Formula  Case  Theory  V/N [Å3/atom]
rock-salt CsBr  ε_biax = -4.5% in the (001) plane  DFT-PBE  47